N₂NaO₆Rb (space group C2); hybrid DFT (HSE06); computed bandgap 4.87 eV
CeO₆Pt₂ (space group P-31m); DFT (r2SCAN); computed bandgap 1.08 eV
Cu₂F₁₂Mg₅ (space group C2/m); hybrid DFT (HSE06); computed bandgap 3.00 eV
GaGeTe (space group R-3m); r²SCANh; computed bandgap 1.03 eV
BrSbSe (space group Pnma); optB86b-vdW; computed bandgap 1.23 eV; vs measured: band gap = 1.92 eV (single crystal, photoconductivity spectrum)
B₂MoO₆ (space group Pmn2₁); DFT (r2SCAN); computed bandgap 3.05 eV
NaAgSnSe2 (space group P4/nmm); HSEsol; computed bandgap 0.44 eV
Cr2MnFe2B2 (space group Amm2); DFT (r2SCAN); computed bandgap 0.00 eV
BiBr₆Cs₂Tl (space group C2/m); evGW0; computed bandgap 5.20 eV
Al₃Pt (space group Pnma); DFT (r2SCAN); computed bandgap 0.00 eV
AlPSeZn (space group Pbam); DD-RSH-CAM with spin-orbit coupling; computed bandgap 3.02 eV
NbOF (space group R3m); DFT (PBE); computed bandgap 1.04 eV